[r2SCAN] KCaBeF5 (C2/c, monoclinic): Ca quadrupolar coupling constant CQ (absolute value) = 5.17 MHz, highest nuclear quadrupole resonance frequency of calcium = 1.07 MHz, principal EFG component Vzz at the Be site = 0.033 ×10²¹ V/m², η of the EFG at Be = 0.59, Be quadrupolar coupling constant CQ (absolute value) = 0.043 MHz, highest nuclear quadrupole resonance frequency of beryllium = 0.023 MHz
[r2SCAN] SrCaPtGa (Amm2, orthorhombic): Ca quadrupolar coupling constant CQ (absolute value) = 1.20 MHz, highest nuclear quadrupole resonance frequency of calcium = 0.258 MHz, principal EFG component Vzz at the Ga site = 7.07 ×10²¹ V/m², η of the EFG at Ga = 0.49, Ga quadrupolar coupling constant CQ (absolute value) = 29.2 MHz, highest nuclear quadrupole resonance frequency of gallium = 15.2 MHz
[r2SCAN] Sc6NiCu (I4/mmm, tetragonal): Cu quadrupolar coupling constant CQ (absolute value) = 2.83 MHz, highest nuclear quadrupole resonance frequency of copper = 1.41 MHz
[r2SCAN] KBe2PH2 (Cmcm, orthorhombic): Be quadrupolar coupling constant CQ (absolute value) = 0.324 MHz, highest nuclear quadrupole resonance frequency of beryllium = 0.167 MHz, principal EFG component Vzz at the P site = -0.37 ×10²¹ V/m², η of the EFG at P = 0.96, principal EFG component Vzz at the H site = -0.67 ×10²¹ V/m², η of the EFG at H = 0.43
[r2SCAN+rVV10] CsBaPTe4 (P2_1/m, monoclinic): Ba quadrupolar coupling constant CQ (absolute value) = 36.4 MHz, highest nuclear quadrupole resonance frequency of barium = 18.2 MHz, principal EFG component Vzz at the P site = 0.98 ×10²¹ V/m², η of the EFG at P = 0.03
[r2SCAN] Ca5N2S2 (C2/m): S quadrupolar coupling constant CQ (absolute value) = 4.74 MHz, highest nuclear quadrupole resonance frequency of sulfur = 2.37 MHz
[r2SCAN+rVV10] C11H8FNO (P-1, triclinic): N quadrupolar coupling constant CQ (absolute value) = 1.97 MHz, highest nuclear quadrupole resonance frequency of nitrogen = 1.74 MHz, principal EFG component Vzz at the F site = 27.1 ×10²¹ V/m², η of the EFG at F = 0.19
[r2SCAN] LiPdAlF6 (P-31c, trigonal): Al quadrupolar coupling constant CQ (absolute value) = 0.718 MHz, highest nuclear quadrupole resonance frequency of aluminum = 0.215 MHz, principal EFG component Vzz at the F site = 9.17 ×10²¹ V/m², η of the EFG at F = 0.62
[r2SCAN+rVV10] Sr2BiGaS5 (Cmc21): Ga quadrupolar coupling constant CQ (absolute value) = 17.6 MHz, highest nuclear quadrupole resonance frequency of gallium = 8.94 MHz
[r2SCAN] orthorhombic LiMgN: Mg quadrupolar coupling constant CQ (absolute value) = 4.73 MHz, highest nuclear quadrupole resonance frequency of magnesium = 1.34 MHz, principal EFG component Vzz at the N site = 0.80 ×10²¹ V/m², η of the EFG at N = 0.03, N quadrupolar coupling constant CQ (absolute value) = 0.395 MHz, highest nuclear quadrupole resonance frequency of nitrogen = 0.299 MHz
[r2SCAN] La4Ni2Ru (I-42d): Ni quadrupolar coupling constant CQ (absolute value) = 28.2 MHz, highest nuclear quadrupole resonance frequency of nickel = 14.2 MHz, principal EFG component Vzz at the Ru site = -13.0 ×10²¹ V/m², η of the EFG at Ru = 0.00, Ru quadrupolar coupling constant CQ (absolute value) = 145 MHz, highest nuclear quadrupole resonance frequency of ruthenium = 43.4 MHz
[r2SCAN] BaPt2CuGa4 (R-3m, rhombohedral): Cu quadrupolar coupling constant CQ (absolute value) = 3.15 MHz, highest nuclear quadrupole resonance frequency of copper = 1.58 MHz
[r2SCAN] LiCm2RuO6 (P2_1/c, monoclinic): Ru quadrupolar coupling constant CQ (absolute value) = 17.5 MHz, highest nuclear quadrupole resonance frequency of ruthenium = 5.06 MHz
[r2SCAN+rVV10] CuP4Se3I (Cmce, orthorhombic): I quadrupolar coupling constant CQ (absolute value) = 371 MHz, highest nuclear quadrupole resonance frequency of iodine = 101 MHz
[r2SCAN] Ag6InO8(NO3) (Fmm2): N quadrupolar coupling constant CQ (absolute value) = 0.514 MHz, highest nuclear quadrupole resonance frequency of nitrogen = 0.405 MHz
[r2SCAN+rVV10] RbMgAcCl6 (P-31c): Cl quadrupolar coupling constant CQ (absolute value) = 7.09 MHz, highest nuclear quadrupole resonance frequency of chlorine = 4.09 MHz